Computed values

oxygen vacancy (V_O) close to the interface between amorphous Al2O3 and amorphous InGa3Zn2O8, distance from interface 1 into the amorphous Al2O3: 5.2 Å
functional: HISS
remark: one site in one model; one charge is only metastable; a lower structure may be missing; the same calculation in HSE06 missed its lab check
+2/+1 CTL referenced to the VBM of amorphous InGa3Zn2O8: 4.31 eV
+2/0 CTL referenced to the VBM of amorphous InGa3Zn2O8: 4.32 eV